DFT results

Q: What does rev-vdW-DF2 give for the reaction Sc(Me-amd)3* + H* → Sc(Me-amd)2* + HMe-amd* on Sc/Si-terminated ScSi(010) (axes c < a < b) (HMe-amd: N,N'-dimethylacetamidine, Me-amd: N,N'-dimethylacetamidinate) (remark: this method missed its lab check; the saddle is only one stage's, and another may be higher; DFT didn't follow the whole path)?
A: The activation barrier from reactants adsorbed at infinite separation is 1.55 eV.